Simulation summary

Within PBEsol, Fe2Ni in P-3m1 is found to have a calculated band gap of 0.00 eV.
Within PBE+D3, Cs6O2ICl in P-6m2 is found to have a calculated band gap of 1.66 eV.
a (10-10)-oriented Al6SbP2As3 surface in P31m (thickness t = 6.0 Å) was studied in HSE06@PBE, where its calculated band gap equals 1.52 eV.
A (100) thin film of Ag2NiSn (approximately 9 Å thick, indexed in the ordered unit cell, with Co on the outermost Ni sites) was studied in PBE, where its calculated band gap equals 0.00 eV.
15R-ZnS was studied in PBEsol, where its calculated band gap equals 1.91 eV. Measurements on ZnS (cubic, F-43m) find a band gap of 3.68 eV (298 K).
a (100)-oriented Al2BN3 surface in Cmc21 (thickness t = 13.4 Å) was studied in PBE0@PBE, where its calculated band gap equals 4.73 eV.
Ba2SrCaTi4O12 in I4/mmm was studied in B3LYP, where its calculated band gap equals 3.58 eV.
A 2D slab of FeOCl in Pmmn (2-layer slab) was studied in rVV10 (remark: not the ground state), where its calculated band gap equals 0.00 eV. In the lab, bulk FeOCl (Pmmn) shows a band gap of 1.9 eV.
A 2D slab of Ga6TeS2Se3 was studied in PBEsol+D3, where its calculated band gap equals 1.82 eV.
Within r2SCAN0, CdHg3Se2Te2 in Cmm2 is found to have a calculated band gap of 0.58 eV.
Ga3AlN2P2 in Cm was studied in HSE06@PBE, where its calculated band gap equals 1.18 eV.
Within HSE06@PBE, LuSi2NbO8 in I-4m2 is found to have a calculated band gap of 4.95 eV.
Within HSE06@PBE, orthorhombic CsPbBr3 is found to have a calculated band gap of 3.62 eV.
Within PBE, HfSnW2O10 in Cm is found to have a calculated band gap of 0.74 eV.
a (100)-oriented TiMo surface in Cmmm (thickness t = 6.3 Å) was studied in PBEsol, where its calculated band gap equals 0.00 eV.
Within PBE0@PBE, GeSnSi2O8 in Immm is found to have a calculated band gap of 4.76 eV.